Calculated properties

PET-OMAD-S+D3(BJ) (machine-learned potential) predicts that BeZnGe₂P₂As₂ (P1, No. 1) has a B0 of 81 GPa.

PBEsol gives CaZnAl (P4/nmm, No. 129) a B0 of 47 GPa.